Task: estimate the Boltzmann equation in the hybrid HSE06 result for AuLuO₂ [R3̄m].
Answer: HSE06 BTE fraction of phonon thermal conductivity arising from intermode tunneling at 300 K 0.57 %, max-to-min anisotropy ratio of the phonon thermal conductivity at 300 K from HSE06 BTE calculations 1.48, lattice contribution to the thermal conductivity at 300 K, minimized over direction (Boltzmann equation, HSE06 hybrid functional) 13.58 W m⁻¹ K⁻¹, mean relative phonon linewidth at 300 K (BTE, HSE06) 1.37 % and κl,avg (HSE06, T = 300 K) 15.77 W m⁻¹ K⁻¹

Q: What does Boltzmann equation in the hybrid HSE06 give for CuHo₃GeS₇ [P6₃]?
A: The HSE06 BTE fraction of phonon thermal conductivity arising from intermode tunneling at 300 K is 11.01 %, the max-to-min anisotropy ratio of the phonon thermal conductivity at 300 K from HSE06 BTE calculations is 1.18, the lattice contribution to the thermal conductivity at 300 K, minimized over direction (Boltzmann equation, HSE06 hybrid functional) is 1.71 W m⁻¹ K⁻¹, the mean relative phonon linewidth at 300 K (BTE, HSE06) is 2.01 % and the κl,avg (HSE06, T = 300 K) is 1.81 W m⁻¹ K⁻¹.